Computed values

Calculations on Ag1 Cu1 Sn2 Sr1 in I-4m2, #119 with r²SCAN yield a resistivity–mean free path product along the worst axis of 17.8 ×10⁻¹⁶ Ω m². With r²SCAN, we obtain for NiRh4Ge2 in R-3m a resistivity–mean free path product along the worst axis of 19.8 ×10⁻¹⁶ Ω m² and a charge-current spin polarization P_j of 77 %. Calculations on Bi2 Ir1 in P21/c, #14 with r²SCAN+rVV10 yield a resistivity–mean free path product along the worst axis of 363 ×10⁻¹⁶ Ω m². With r²SCAN, we obtain for Ca3Ag8 in C2/m a resistivity–mean free path product along the worst axis of 24.9 ×10⁻¹⁶ Ω m². Calculations on Bi1 In1 La4 O1 in Cmcm, #63 with r²SCAN+rVV10 yield a resistivity–mean free path product along the worst axis of 45.1 ×10⁻¹⁶ Ω m² and a charge-current spin polarization P_j of 27 %. Calculations on ordered Zr1.5Ti0.5Zn in P4/mmm, #123 with r²SCAN yield a resistivity–mean free path product along the worst axis of 31.4 ×10⁻¹⁶ Ω m². With r²SCAN, we obtain for Mo6 Nb1 V3 in P-1, #2 a resistivity–mean free path product along the worst axis of 12.6 ×10⁻¹⁶ Ω m². Calculations on Hf3Ru4Sb in R-3m with r²SCAN yield a resistivity–mean free path product along the worst axis of 33.6 ×10⁻¹⁶ Ω m² and a charge-current spin polarization P_j of 70 %. Calculations on Ir2 Mg5 Rh1 in Pbam, #55 with r²SCAN yield a resistivity–mean free path product along the worst axis of 44.5 ×10⁻¹⁶ Ω m². With r²SCAN, we obtain for SrCu2Al in R3m a resistivity–mean free path product along the worst axis of 38.6 ×10⁻¹⁶ Ω m². With r²SCAN, we obtain for YRhIn5 in P4/mmm a resistivity–mean free path product along the worst axis of 25.4 ×10⁻¹⁶ Ω m². Calculations on Zr2NiIr in Amm2 with r²SCAN yield a resistivity–mean free path product along the worst axis of 15.5 ×10⁻¹⁶ Ω m². Calculations on NiRhPt2 in I4/mmm with r²SCAN yield a resistivity–mean free path product along the worst axis of 9.77 ×10⁻¹⁶ Ω m² and a charge-current spin polarization P_j of -7 %. With r²SCAN+rVV10, we obtain for Au1 Ba2 Ir1 N1 in P4/mmm, #123 a resistivity–mean free path product along the worst axis of 25.5 ×10⁻¹⁶ Ω m². With r²SCAN, we obtain for Ag2 Ga3 Zn1 in Pmm2, #25 a resistivity–mean free path product along the worst axis of 10.6 ×10⁻¹⁶ Ω m². Calculations on Li1 Pd1 in P-6m2, #187 with r²SCAN yield a resistivity–mean free path product along the worst axis of 34.5 ×10⁻¹⁶ Ω m². Calculations on BaNi2As4 in I4/mmm with r²SCAN yield a resistivity–mean free path product along the worst axis of 34.7 ×10⁻¹⁶ Ω m². Calculations on Ag5 F2 S1 in Cm, #8 with r²SCAN yield a resistivity–mean free path product along the worst axis of 254 ×10⁻¹⁶ Ω m². Calculations on Pt5AgP2 in Immm with r²SCAN yield a resistivity–mean free path product along the worst axis of 18.2 ×10⁻¹⁶ Ω m². With r²SCAN, we obtain for Mg5 Sc4 Zr1 in P4/mmm, #123 a resistivity–mean free path product along the worst axis of 28.6 ×10⁻¹⁶ Ω m². With r²SCAN, we obtain for Au1 Pd2 Zn5 in I4/mmm, #139 a resistivity–mean free path product along the worst axis of 12.9 ×10⁻¹⁶ Ω m². Calculations on Al4 Cu1 Pd1 Sr2 in Amm2, #38 with r²SCAN yield a resistivity–mean free path product along the worst axis of 20.3 ×10⁻¹⁶ Ω m². With r²SCAN+rVV10, we obtain for Ba1 La4 Se5 in C2/m, #12 a resistivity–mean free path product along the worst axis of 25.6 ×10⁻¹⁶ Ω m². Calculations on N1 Sc2 Sn1 Y1 in P4/mmm, #123 with r²SCAN yield a resistivity–mean free path product along the worst axis of 14.1 ×10⁻¹⁶ Ω m².